First-principles data

interstitial F at the coincidence interface of tetragonal MoSi2(110) with bcc Ta(110), energetically preferred interstitial position, 1.06 nm² per solute atom, surface-cell ratio 3:7, rotation angle 24.7°, 1.4% and -3.1% strain applied to Ta; DFT (r2SCAN) (remark: not checked against measurements; an idealized interface, with no sites tried inside the Ta); E_segr vs interstitial solute in bulk MoSi2 (<0 = bound) -4.12 eV